Computed values

triclinic Ca₁₀InNb₅O₂₄ in P-1, no. 2, start: r²SCAN, carriers: electrons by G₀W₀@r2SCAN (remark: or more) → G0W0 electron effective mass along the heaviest direction 50 mₑ
BaLa4Ti4O15 in P3c1 by G₀W₀@r2SCAN (remark: or more) → G0W0 electron effective mass along the heaviest direction 50 mₑ